Computed values

Within r2SCAN, an O atom (bonded to 1 In and 2 Ga; 3.71 Å from the defect) at an O vacancy (charge +2; the missing O was bonded to 1 In and 2 Ga; nearest metals In at 2.0 Å, Ga at 2.3 Å, Ga at 2.5 Å, Ga at 3.5 Å and Ga at 3.7 Å) in amorphous 2:3:1 indium-gallium-zinc oxide (remark: not checked against measurements; a learned potential made the glass; includes a lasting rearrangement of the glass; without the cell's charged background, about 0.2 eV higher per unit of positive charge; with the core hole its sign may differ) is found to have an initial-state O 1s binding-energy shift (relative to its element's mean in the defect-free film) of -0.40 eV and an initial-state O 1s binding-energy shift (relative to the same atom without the defect) of -0.17 eV.
Within HSE06, a complex of a Si dopant on a Hf site and an Al dopant on a Hf site in orthorhombic HfO₂ (hafnium oxide) in Pca2₁, #29 (charge 0, spin 1/2, about C1 symmetry, nucleus: O with 1 Al at 1.89 Å and 2 Hf at 2.07 to 2.20 Å, 2.38 Å from the atom with the most spin) (remark: a lower, rearranged state exists; the electron may be partly the host's own) is found to have a principal ¹⁷O hyperfine value (smallest in size) of -5.10 MHz, a principal ¹⁷O hyperfine value (middle in size) of -5.66 MHz, a principal ¹⁷O hyperfine value (largest in size) of -87.6 MHz and a core-polarization part of the isotropic ¹⁷O hyperfine coupling of 23.2 MHz.
Within r2SCAN+rVV10//rev-vdW-DF2, the reaction Al(C2H5)3* → Al(C2H5)2* + C2H5* on Al/Ni-terminated NiAl(110) precovered with 3.0 Me-amd per nm² (1.64 nm² cell, Me-amd: N,N'-dimethylacetamidinate) (remark: the same calculation in rev-vdW-DF2 missed its lab check on clean surfaces' barriers; the barrier may be too high, as the path starts above the reactants' lowest state) is found to have an activation barrier from the adsorbed reactant of 1.34 eV and an energy of the transition state relative to the gas-phase reactant of 0.73 eV.
Within r2SCAN, a Si dangling bond (backed by three C) with As in place of the Si near the interface of nitrided SiO2 on the polar faces of 4H-SiC (0.7 Å into the 4H-SiC from interface 1, the Si face, (0001), of 4H-SiC against nitrided SiO2) (remark: one site in one model; one charge is only metastable; the same calculation in HSE06 missed its lab check) is found to have a transition level above valence band of 4H-SiC (+1/0) of -0.17 eV.
Within transition-state theory on HSE06-D3(BJ)//r2SCAN+rVV10, the reaction N-SiBr3* + NH3 → N-SiBr2(NH2)* + HBr (co-reactant's ligand exchange; following N-H* + SiBr4 → N-SiBr3* + HBr; the grafted Si is bonded to one NH of the surface) on β-Si3N4(0001) with 6.0 NH2 and 6.0 NH per nm² (1.50 nm² cell) (remark: r2SCAN+rVV10 missed its lab check on barriers; the products lie above the transition state) is found to have a log10 of the rate of crossing the barrier in s⁻¹ (from the gas at 1 Torr, per free site, 100 °C) of -1.1, a log10 of the rate of crossing the barrier in s⁻¹ (from the gas at 1 Torr, per free site, 200 °C) of -0.4, a log10 of the rate of crossing the barrier in s⁻¹ (from the gas at 1 Torr, per free site, 300 °C) of 0.1, a log10 of the rate of crossing the barrier in s⁻¹ (from the gas at 1 Torr, per free site, 400 °C) of 0.5, a log10 of the rate constant of crossing the barrier in s⁻¹ (from the adsorbed state, 100 °C) of 6.7 and a log10 of the rate constant of crossing the barrier in s⁻¹ (from the adsorbed state, 200 °C) of 8.3.
A surface W atom (bonded to 10 W, and to C of the adsorbate; level with the adsorbate-free surface's top heavy atom) beside the adsorbed product of the step AlMe2(OiPr) → AlMe(OiPr)* + Me* on bare W(110) (coverage 0.88 per nm²) was studied in PBEsol ΔSCF on r2SCAN+rVV10 geometries (remark: its lab check passed, but had no case like this; the product may have lower forms), where its core-level W 4f7/2 binding energy (from the Fermi level, calibrated to one measured line) equals 31.18 eV and its core-level W 4f7/2 binding-energy shift (relative to the substrate's own line) equals -0.21 eV.
Within DD-r2SCAN, Al on Si's site next to Sc on Si's site in 4H-SiC in P63mc (in its lowest form at each charge) (remark: the spin is unsure; not checked against measurements) is found to have a relaxation volume (charge 0) of 12.3 Å³, a slope of the formation energy with tensile biaxial strain in the (001) plane (charge 0) of -399 meV/%, a slope of the formation energy with tensile strain under uniaxial stress along [100] (charge 0, minimum over orientations) of -160 meV/% and a slope of the formation energy with tensile strain under uniaxial stress along [100] (charge 0, maximum over orientations) of -158 meV/%.
Within RPBE//rev-vdW-DF2, the reaction Mo(CH2CHCH2)Cp(CO)2* → Mo(CH2CHCH2)Cp(CO)* + CO* on Mo(110) precovered with 11.4 O per nm² (in-plane cell area 1.75 nm²) (remark: the layer rearranges into a higher form than its reference, and a lower one may exist; the layer has a lower arrangement that the search missed; only an estimate, as no saddle converged; the reactant is unbound in this method, so this means little) is found to have an activation barrier from the adsorbed reactant of 1.51 eV.
An O atom (of a hydroxyl; neighbours Ga at 1.88 Å (which has 4 O), Ga at 1.88 Å (4 O); H at 1.015 Å; 1.01 Å from the defect) at interstitial H (charge +1; as a hydroxyl; nearest metals Ga at 2.4 Å, Ga at 2.6 Å, Zn at 2.6 Å, Ga at 2.6 Å and Zn at 3.2 Å) in amorphous Ga-Zn mixed oxide with a molar Ga-to-Zn ratio of 2:1 was studied in r2SCAN (remark: not checked against measurements; a learned potential made the glass; without the cell's charged background, about 0.2 eV higher per unit of positive charge; with the core hole its sign may differ), where its initial-state O 1s binding-energy shift (relative to its element's mean in the defect-free film) equals 0.84 eV and its initial-state O 1s binding-energy shift (relative to the same atom without the defect) equals 1.09 eV.
Within r2SCAN, Ge on Si's site next to a vacancy of O in α-quartz SiO2 in P3221 (in its lowest form at each charge) (remark: not checked against measurements) is found to have a relaxation volume (charge 0) of -6.7 Å³, a slope of the formation energy with tensile biaxial strain in the (001) plane (charge 0) of 28 meV/%, a slope of the formation energy with tensile strain under uniaxial stress along [100] (charge 0, minimum over orientations) of 2 meV/% and a slope of the formation energy with tensile strain under uniaxial stress along [100] (charge 0, maximum over orientations) of 30 meV/%.
the reaction Al(CH3CH(CH2)CH3)(CH3O)* → Al(CH3CH(CH2)CH3)* + CH3O* on Al-terminated D023-ZrAl3(110) was studied in rev-vdW-DF2 (remark: this method missed its lab check), where its activation barrier from the adsorbed reactant equals 0.61 eV.
Within RPBE ΔSCF on r2SCAN+rVV10 geometries, an O atom (bonded to C, and to Pt of the surface) of intact adsorbed acetic acid on clean (111) surface of platinum (surface concentration Γ = 0.94 nm⁻²) (remark: not checked against measurements) is found to have a core-level O 1s binding-energy shift (relative to O bonded to C in gaseous AcOH, after adding the adsorbate-free surface's work function) of -0.78 eV.
Br at a vacancy trap on the C sublattice of cubic TaC (tantalum carbide) in Fm3̄m, #225 (6 Ta and 12 C around Br, counting C vacancy formation relative to pure C, Br supplied by HBr with loss of H₂) was studied in r2SCAN (remark: not checked against measurements), where its solution energy (without zero-point energy) equals 5.95 eV and its solution energy (with zero-point energy) equals 5.97 eV.
an O vacancy with added 2 H near the interface of Hf0.5Zr0.5O2/SiO2 on Si(001) (0.1 Å on the Hf₀.₅Zr₀.₅O₂ side of interface 2, the first interface of SiO₂ with Hf₀.₅Zr₀.₅O₂) was studied in HSE06 (remark: one site in one model; its depth differs with its charge; this method missed its lab check), where its isotropic Si-29 hyperfine coupling of the atom with the most spin (charge state +1) equals -783.4 MHz.
Within binary-encounter-Bethe (BEB) theory on G0W0 levels//ωB97X-D3(BJ), gaseous CF3 (name: trifluoromethyl radical) (remark: not checked against measurements) is found to have a total electron-impact ionization cross section at 12 eV of 0.0208 Å², a total electron-impact ionization cross section at 15 eV of 0.110 Å², a total electron-impact ionization cross section at 20 eV of 0.533 Å², a total electron-impact ionization cross section at 30 eV of 2.00 Å², a total electron-impact ionization cross section at 50 eV of 3.78 Å² and a total electron-impact ionization cross section at 70 eV of 4.59 Å².
A Zn atom (bonded to 5 O; 3.90 Å from the defect) at an O vacancy (charge 0; the missing O was bonded to 3 In and 1 Ga; nearest metals In at 1.5 Å, Ga at 1.8 Å, In at 2.3 Å, In at 2.4 Å and Zn at 3.0 Å) in amorphous 3:1:2 indium-gallium-zinc oxide was studied in HSE06 on r2SCAN geometries (remark: such values missed their lab check; a learned potential made the glass; it may ionize in a larger cell; the sign means little, as η is near 1), where its quadrupole coupling C_Q of ⁶⁷Zn equals -14.4 MHz.